Calculated properties

gaseous SiFClI, name: chlorofluoroiodosilyl radical / G0W0@ωB97X-D3(BJ)//ωB97X-D3(BJ) (remark: not checked against measurements) / IE of occupied level 13, numbered from the top with degenerate levels merged: 22.0 eV / IE of occupied level 14, numbered from the top with degenerate levels merged: 26.0 eV / IE of occupied level 15, numbered from the top with degenerate levels merged: 37.7 eV
gaseous Cu(acac)(thf), name: (acetylacetonato)(tetrahydrofuran)copper / G0W0@ωB97X-D3(BJ)//ωB97X-D3(BJ) (remark: not checked against measurements) / IE of occupied level 13, numbered from the top with degenerate levels merged: 13.0 eV / IE of occupied level 14, numbered from the top with degenerate levels merged: 13.2 eV / IE of occupied level 15, numbered from the top with degenerate levels merged: 13.7 eV / IE of occupied level 16, numbered from the top with degenerate levels merged: 13.7 eV / IE of occupied level 17, numbered from the top with degenerate levels merged: 14.4 eV / IE of occupied level 18, numbered from the top with degenerate levels merged: 14.9 eV
gaseous YCp2Br, name: bromobis(cyclopentadienyl)yttrium / G0W0@ωB97X-D3(BJ)//ωB97X-D3(BJ) (remark: not checked against measurements) / IE of occupied level 13, numbered from the top with degenerate levels merged: 22.0 eV / IE of occupied level 14, numbered from the top with degenerate levels merged: 22.6 eV / IE of occupied level 15, numbered from the top with degenerate levels merged: 26.9 eV / IE of occupied level 16, numbered from the top with degenerate levels merged: 32.0 eV
gaseous HfCpMe3, name: (cyclopentadienyl)trimethylhafnium / G0W0@ωB97X-D3(BJ)//ωB97X-D3(BJ) (remark: not checked against measurements) / IE of occupied level 13, numbered from the top with degenerate levels merged: 27.3 eV
gaseous CoOI2, name: diiodooxocobalt / G0W0@ωB97X-D3(BJ)//ωB97X-D3(BJ) (remark: not checked against measurements; a ground state's spin is unsure) / IE of occupied level 13, numbered from the top with degenerate levels merged: 11.7 eV / IE of occupied level 14, numbered from the top with degenerate levels merged: 12.1 eV / IE of occupied level 15, numbered from the top with degenerate levels merged: 12.2 eV / IE of occupied level 16, numbered from the top with degenerate levels merged: 12.2 eV / IE of occupied level 17, numbered from the top with degenerate levels merged: 12.8 eV / IE of occupied level 18, numbered from the top with degenerate levels merged: 13.0 eV
gaseous PdF(acac), name: (acetylacetonato)fluoropalladium / G0W0@ωB97X-D3(BJ)//ωB97X-D3(BJ) (remark: not checked against measurements) / IE of occupied level 13, numbered from the top with degenerate levels merged: 14.8 eV / IE of occupied level 14, numbered from the top with degenerate levels merged: 14.8 eV / IE of occupied level 15, numbered from the top with degenerate levels merged: 15.2 eV / IE of occupied level 16, numbered from the top with degenerate levels merged: 15.5 eV / IE of occupied level 17, numbered from the top with degenerate levels merged: 15.8 eV / IE of occupied level 18, numbered from the top with degenerate levels merged: 16.8 eV
gaseous TiEtCl3, name: trichloro(ethyl)titanium / G0W0@ωB97X-D3(BJ)//ωB97X-D3(BJ) (remark: not checked against measurements) / IE of occupied level 13, numbered from the top with degenerate levels merged: 24.5 eV / IE of occupied level 14, numbered from the top with degenerate levels merged: 24.6 eV
gaseous Cu(allyl)2, name: bis(allyl)copper / G0W0@ωB97X-D3(BJ)//ωB97X-D3(BJ) (remark: not checked against measurements) / IE of occupied level 13, numbered from the top with degenerate levels merged: 13.0 eV / IE of occupied level 14, numbered from the top with degenerate levels merged: 13.2 eV / IE of occupied level 15, numbered from the top with degenerate levels merged: 13.2 eV / IE of occupied level 16, numbered from the top with degenerate levels merged: 13.3 eV / IE of occupied level 17, numbered from the top with degenerate levels merged: 13.4 eV / IE of occupied level 18, numbered from the top with degenerate levels merged: 14.7 eV
gaseous MoCl2Br2, name: dibromodichloromolybdenum / G0W0@ωB97X-D3(BJ)//ωB97X-D3(BJ) (remark: not checked against measurements) / IE of occupied level 13, numbered from the top with degenerate levels merged: 13.3 eV / IE of occupied level 14, numbered from the top with degenerate levels merged: 13.6 eV / IE of occupied level 15, numbered from the top with degenerate levels merged: 13.8 eV / IE of occupied level 16, numbered from the top with degenerate levels merged: 24.4 eV / IE of occupied level 17, numbered from the top with degenerate levels merged: 25.2 eV
gaseous GeF(hmds), name: (bis(trimethylsilyl)amido)fluorogermanium / G0W0@ωB97X-D3(BJ)//ωB97X-D3(BJ) / IE of occupied level 13, numbered from the top with degenerate levels merged: 14.2 eV / IE of occupied level 14, numbered from the top with degenerate levels merged: 14.3 eV / IE of occupied level 15, numbered from the top with degenerate levels merged: 14.4 eV / IE of occupied level 16, numbered from the top with degenerate levels merged: 14.6 eV / IE of occupied level 17, numbered from the top with degenerate levels merged: 14.8 eV / IE of occupied level 18, numbered from the top with degenerate levels merged: 15.0 eV
gaseous Si(OMe)3(dmae), name: (2-dimethylaminoethoxy)trimethoxysilane / G0W0@ωB97X-D3(BJ)//ωB97X-D3(BJ) / IE of occupied level 13, numbered from the top with degenerate levels merged: 15.1 eV / IE of occupied level 14, numbered from the top with degenerate levels merged: 15.3 eV / IE of occupied level 15, numbered from the top with degenerate levels merged: 15.6 eV / IE of occupied level 16, numbered from the top with degenerate levels merged: 16.1 eV / IE of occupied level 17, numbered from the top with degenerate levels merged: 16.4 eV / IE of occupied level 18, numbered from the top with degenerate levels merged: 16.8 eV
gaseous TiCl3(NH3), name: amminetrichlorotitanium / G0W0@ωB97X-D3(BJ)//ωB97X-D3(BJ) (remark: not checked against measurements) / IE of occupied level 13, numbered from the top with degenerate levels merged: 24.3 eV / IE of occupied level 14, numbered from the top with degenerate levels merged: 30.2 eV